Simulation summary

According to r2SCAN+SOC, CaIr2RhAl4 (R-3m, rhombohedral) (remark: doubtful: it includes the strain energy of another functional's geometry) has an E_form of -0.87 eV atom⁻¹.

At the MS2 level, Ti3MoWRh (I4/mmm, tetragonal) (remark: doubtful: it includes the strain energy of another functional's geometry) shows an E_form of -0.30 eV atom⁻¹.

At the GAM level, Mn2Co3Ge (P-3m1) (remark: doubtful: it includes the strain energy of another functional's geometry) shows an E_form of -0.25 eV atom⁻¹.

At the DFT-PBEsol level, Cs2InCrI2Cl4 (I4/mmm, tetragonal) shows an E_form of -1.33 eV atom⁻¹.

At the N12 level, Sr3MgIn2 (P4/mmm) (remark: doubtful: it includes the strain energy of another functional's geometry) shows an E_form of -0.21 eV atom⁻¹.

At the rSCAN level, RbScGaF7 (Amm2) (remark: doubtful: it includes the strain energy of another functional's geometry) shows an E_form of -3.48 eV atom⁻¹.

At the optPBE-vdW level, a 2D slab of CrPO5 (P4/n, tetragonal) (1 layer) shows an E_form of -2.03 eV atom⁻¹.

According to DFT-PBEsol, CaMg5As4 (P-3m1, trigonal) has an E_form of -0.77 eV atom⁻¹.

At the DFT-PBEsol level, HfTi5Nb2N8 (I4/mmm) shows an E_form of -1.72 eV atom⁻¹.

According to WC, Ag2MnCr2S6 (C2/m, monoclinic) (remark: doubtful: it includes the strain energy of another functional's geometry) has an E_form of -0.56 eV atom⁻¹.

At the r2SCAN+D3(BJ) level, Zr2Pt3Se10 (C2/m, monoclinic) shows an E_form of -0.87 eV atom⁻¹.

At the r2SCAN-L level, Ag3GaAl2 (Pmmn, orthorhombic) (remark: doubtful: it includes the strain energy of another functional's geometry) shows an E_form of 0.01 eV atom⁻¹.

According to SG4, InI2 (Pnna) (remark: doubtful: it includes the strain energy of another functional's geometry) has an E_form of -0.56 eV atom⁻¹.

According to SevenNet-0 (machine-learned potential), BaNb2O6 (Pbam, orthorhombic) has an E_form of -2.80 eV atom⁻¹.

At the DFT-PBEsol level, Ca6Zn5Sn (Immm) shows an E_form of -0.31 eV atom⁻¹.

According to SevenNet-0 (machine-learned potential), Ir5CuAl4 (P4/mmm) has an E_form of -0.73 eV atom⁻¹.

At the DFT-r2SCAN level, Heusler NbNi2Sn shows an E_form of -0.20 eV atom⁻¹.

At the HSE06+D3(BJ) level, MgZnBi (C2/m, monoclinic) (remark: doubtful: it includes the strain energy of another functional's geometry) shows an E_form of -0.01 eV atom⁻¹.

At the r2SCAN+D3(BJ)+SOC level, a 2D slab of NbPtS2Se2 (Pm, monoclinic) (1 layer) (remark: doubtful: it includes the strain energy of another functional's geometry) shows an E_form of -0.59 eV atom⁻¹.

At the DFT-r2SCAN level, Pd2AgCu3 (P4/mmm, tetragonal) shows an E_form of -0.07 eV atom⁻¹.

At the rVV10 level, KSnFI2 (P2_1/m, monoclinic) shows an E_form of -1.73 eV atom⁻¹.

At the SOGGA level, RhCo3Pt2 (P-3m1) (remark: doubtful: it includes the strain energy of another functional's geometry) shows an E_form of 0.04 eV atom⁻¹.

At the DFT-r2SCAN level, TaMnFe2Co4As4 (Pm) shows an E_form of -0.22 eV atom⁻¹.

According to DFT-r2SCAN, Mo4Co3 (P6/mmm) has an E_form of 0.13 eV atom⁻¹.